Computed values

Calculations on a N_i-Ti_Hf pair in baddeleyite-type hafnium oxide (overall spin moment 0 μB when the defect charge is +1, 1 μB when it is 0, metastable arrangement when it is 0) with HISS (remark: one charge is never the lowest (negative U); such barriers missed their lab check, and real ones can be far lower) yield an electron capture barrier Eb (classical, CCD, initial charge state q = +1) of 0.74 eV and a Marcus electron-capture barrier, q = +1 of 0.74 eV.